[GGA-PBEsol] LaYBi in P4/nmm: bulk modulus = 56 GPa
[DFT-LDA] Ba₂OsH₆ in Fm-3m, neutral point defect V_Os, supercell size: 36 atoms, reference: pure elements (remark: doubtful: it includes the strain energy of another functional's geometry): formation energy = 5.7 eV
[r2SCAN meta-GGA] Co2TeO3Cl2 in P21/m: calculated band gap = 1.5 eV
[vdW-DF-C09] MgCdZn4S6 in R3, neutral S vacancy (next to 1 Cd, 1 Mg and 2 Zn), 48-atom cell, from the pure elements (remark: doubtful: it includes the strain energy of another functional's geometry): formation energy = 3.2 eV